Hf2TaWC4 (space group Pmmn) / PBEsol / magnetization M: 0.00 μB per atom
trigonal NaHf4C18S8 (space group P3m1, No. 156) / r2SCAN+rVV10 / magnetization M: 0.00 μB per atom
trigonal BiTi6S13Cl (space group P3, No. 143) / HSE06+D3 / magnetization M: 0.00 μB per atom
orthorhombic Ga2AlP3 (space group Cmc2_1, No. 36) / r²SCAN / magnetization M: 0.00 μB per atom
hexagonal Li2CuP (space group P6_3/mmc, No. 194) / rev-vdW-DF2 / magnetization M: 0.00 μB per atom
CuReN2 (space group P63/mmc) / r²SCAN / magnetization M: 0.00 μB per atom
rhombohedral Ba2N (space group R-3m, No. 166) / optB86b-vdW / magnetization M: 0.00 μB per atom
hexagonal Sr3AgAsTe2 (space group P6_3/mmc, No. 194) / r2SCAN+rVV10 / magnetization M: 0.00 μB per atom
orthorhombic La2NiSi (space group Amm2, No. 38) / r²SCAN / magnetization M: 0.00 μB per atom
tetragonal Na4PtO5 (space group I4/m, No. 87) / r²SCAN (remark: the magnetic order is undecided) / magnetization M: 0.00 μB per atom
orthorhombic NbIr (space group Pmma, No. 51) / r²SCAN / magnetization M: 0.00 μB per atom
cubic Zr31N32 (space group Pm-3m, No. 221) / r²SCAN / magnetization M: 0.00 μB per atom
triclinic Ge2As2S6ClF (space group P-1, No. 2) / HSE06+D3 / magnetization M: 0.00 μB per atom
hexagonal CsTi2W7Si18N36 (space group P-6m2, No. 187) / r²SCAN (remark: the magnetic order is undecided) / magnetization M: 0.01 μB per atom
rhombohedral KSn2Sb2 (space group R-3m, No. 166) / r²SCAN / magnetization M: 0.00 μB per atom
rhombohedral K3Pt10Si5 (space group R32, No. 155) / r²SCAN / magnetization M: 0.00 μB per atom